Calculated properties

| compound | system | theory | remark | segregation energy E_seg relative to the centre of the film (negative if favourable) [eV per La] |
|---|---|---|---|---|
| polar o-phase (Pca21) Hf0.5Zr0.5O2 (100) film with 6 layers of metal ions and vacuum on both sides | polar axis c, Hf and Zr in alternate planes, 1×2 cell, bare, doped with 1 La for Hf and 1 interstitial H per 51 Å² cell, dopants in the second cation layer at the face with the lower vacuum level before doping | r2SCAN+rVV10 | this method missed its lab check; includes a move of the H to the surface | -0.958 |